Calculated properties

fragmentation of adsorbed Ti(CH3)Cl3 into adsorbed Ti(CH3)Cl2 and one chlorine adatom on the Si-terminated (111) face of C54 TiSi2 precovered with iodine at an areal density of 5.9 atoms/nm², 1.36 nm² of surface per periodic cell by harmonic transition-state theory on RPBE//rev-vdW-DF2 (remark: an adsorbed state may be short-lived; the layer has a lower arrangement that the search missed; may be too fast, as any rise to the separated fragments isn't counted; the reactant is unbound in this method, so this means little) => log10 of the forward rate constant in s⁻¹ (200 °C) 4.9, log10 of the forward rate constant in s⁻¹ (300 °C) 6.1, log10 of the forward rate constant in s⁻¹ (400 °C) 6.9
reaction Ir(C2H4)2(Cp)* → Ir(C2H4)2* + (Cp)* on Ir(211) precovered with 7.7 O per nm², 1.82 nm² of surface per periodic cell by harmonic transition-state theory on RPBE//rev-vdW-DF2 (remark: the barrier may be too high, as the path starts above the reactants' lowest state; a lower path may have been missed; DFT didn't follow the whole path; may be too fast, as any rise to the separated fragments isn't counted) => log10 of the forward rate constant in s⁻¹ (200 °C) -6.5, log10 of the forward rate constant in s⁻¹ (300 °C) -3.2, log10 of the forward rate constant in s⁻¹ (400 °C) -1.0